At the DFT-PBE level, a (11-20)-oriented surface of trigonal YScAlN3 (space group P3m1) (6.4 Å film) shows an electron affinity of 1.72 eV.
At the MACE-MPA-0 (machine-learned potential) level, a neutral H interstitial in Cu (space group Fm-3m) (27-atom cell, from the pure elements) shows a defect formation energy of 0.24 eV.